Computed values

When gaseous W(PF3)3⁺ (doublet, cation of: tris(trifluorophosphine)tungsten) is calculated with ωB97X-D3(BJ), the minimum W–P distance between central atom and ligand is 2.261 Å, the longest W–P distance from the central atom to a ligand is 2.287 Å, the narrowest P–W–P angle is 84 ° and the maximum P-W-P angle is 92 °.